Simulation summary

| Formula | Symmetry | System | Functional | Remark | Result |
|---|---|---|---|---|---|
| Be2Cd3SSe4 | I-4m2 | under biaxial strain of +1.5% in the (001) plane | PBEsol | - | reciprocal of the direction-averaged inverse hole effective mass 0.276 m₀; energy difference ΔE with respect to the unstrained lattice 1.931 meV/atom; average in-plane normal stress (+ tensile, − compressive) 0.987 GPa |
| CsMnVF6 | P-31c | - | r2SCAN | - | density ρ 3.484 g/cc; average nearest-neighbor distance 2.087 Å; unit-cell parameter a 5.517 Å; c 12.76 Å |
| ilmenite MgSnO3 | - | - | HSE06 | - | calculated Eg (direct) 4.795 eV |
| Zn4Pd2GaAl | P-6m2 | - | PET-OMat-S (machine-learned potential) | - | elastic constant C44 27.01 GPa; Poisson's ratio νH in the Hill approximation 0.328; longitudinal wave velocity of the polycrystalline aggregate 4.574 km/s; polycrystalline transverse sound velocity 2.315 km/s; Debye characteristic temperature from elastic data 306.9 K |
| Mg4MnSe4Te | I-4 | - | LDA | - | atomic volume 26 Å³/atom |
| Pd5CuP | P4/mmm | - | SevenNet-l3i5 (machine-learned potential) | - | ΔHf -0.3 eV atom⁻¹ |
| CoPt3 | P4/nmm | - | PET-OMat-S (machine-learned potential) | - | wavenumber of the lowest-lying optical phonon at the Brillouin zone centre (negative if imaginary) 40.38 cm⁻¹ |
| SnGe4Se5 | Immm | - | PET-MAD-S 1.6 (machine-learned potential) | without LO-TO splitting | maximum zone-center phonon frequency (no LO-TO splitting) 175 cm⁻¹ |
| Mg2CdZnTe4 | Pm | - | AK13 | - | reciprocal of the direction-averaged inverse hole effective mass 0.468 m₀ |
| TiNi4Zn2Ge | P4/mmm | - | PBEsol | - | N(E) within ~0.2 eV of EF 0.631 states/eV per atom |
| Ti5Co2 | C2/c | +2% uniaxial strain along [010] | r2SCAN | - | distance from cobalt to the furthest atom in its first coordination sphere 2.867 Å |
| Ga4Al2PSb5 | P3m1 | under uniaxial strain of +2.25% in the [1-100] direction, other dimensions fixed | vdW-DF2 | - | energy difference ΔE with respect to the unstrained lattice 3.462 meV/atom; σ (uniaxial, tension positive) 1.602 GPa |